Computed values

* LaAgZn$_2$ in F$\bar{4}$3m: MS2 formation energy per atom -0.20 eV per atom
* CaO in Cmcm: hybrid DFT (HSE06) (remark: doubtful: it includes the strain energy of another functional's geometry) formation energy per atom -2.95 eV per atom; vs measured: CaO (cubic, Fm-3m): formation enthalpy = -634.9 kJ/mol (298 K)
* CaMgPtGaO$_6$ in R3: MACE-MPA-0 (machine-learned potential) formation energy per atom -1.86 eV per atom
* Ta$_2$WRu in F$\bar{4}$3m: hybrid DFT (HSE06) formation energy per atom -0.13 eV per atom
* SrAgGaGe$_2$ in I$\bar{4}$m2: OFR2 formation energy per atom -0.35 eV per atom
* ordered Al$_2$CS$_{0.5}$Se$_{0.5}$ in I$\bar{4}$: DFT (LDA) formation energy per atom -0.53 eV per atom
* Hf$_3$CN$_2$ in P$\bar{3}$m1: DFT (r2SCAN) (remark: doubtful: two programs disagree under PBEsol) formation energy per atom -1.69 eV per atom
* TiNbSnC in P$\bar{3}$m1: DFT (LDA) formation energy per atom -0.69 eV per atom
* Ti$_3$Ir in Immm: RPA@r2SCAN formation energy per atom -0.55 eV per atom
* ZnPSeS$_2$ in P$\bar{1}$: rVV10 formation energy per atom -0.43 eV per atom
* ScSeF in Cmcm: DFT (r2SCAN) formation energy per atom -2.95 eV per atom
* TaRuIrAl in Pmmm: PET-OMat-S (machine-learned potential) formation energy per atom -0.63 eV per atom